Calculated properties

gas-phase dissociative electron attachment e⁻ + InH2(NMe2) → InH2⁻ + NMe2 by CCSD(T)//ωB97X-D3(BJ) (remark: not checked against measurements) => thermochemical threshold energy at 0 K 1.40 eV
model structure 2 for the SiO2-on-Si(001) system, Si atom (bonded to 1 O at 1.64 Å and 3 Si at 2.44 to 2.48 Å; 1.4 Å from the defect's centre; 1.3 Å into the Si from the interface) at an O vacancy (charge 0; 0.9 Å into the Si from the interface) in a stack by HSE06 ΔSCF (remark: atoms' shifts narrowly missed their lab check; one small model of the interface; the frozen core made Si's shifts 12% too large in test molecules) => core-level Si 2p binding-energy shift (relative to the same atom without the defect) -0.51 eV